Calculated properties

HSE06 predicts that Sn8Se3S5 (space group Cm) (remark: doubtful: it includes the strain energy of another functional's geometry) has a SnS–SnSe mixing energy (Pnma endmembers as reference) of 3.711 meV per atom.
rev-vdW-DF2 predicts that Sn8Se7S (space group Cm) has a SnS–SnSe mixing energy (Pnma endmembers as reference) of 2.364 meV per atom.